Calculated properties

| formula | system | method | remark | initial-state Ga 1s core-level shift (CLS) from the mean Ga binding energy in the defect-free film [eV] | Ga 1s binding energy shift in the initial-state approximation, relative to the same atom without the defect [eV] |
|---|---|---|---|---|---|
| a-InGaZnO4 at a low density of 5.53 g/cm³ | Ga atom (bonded to 5 O; 3.72 Å from the defect) at an O vacancy (charge 0; the missing O was bonded to 1 In and 2 Ga; nearest metals Ga at 1.6 Å, In at 1.7 Å, Ga at 2.5 Å, Zn at 3.0 Å and Ga at 3.5 Å) | r2SCAN meta-GGA | not checked against measurements; a learned potential made the glass; with the core hole its sign may differ | 0.35 | -0.08 |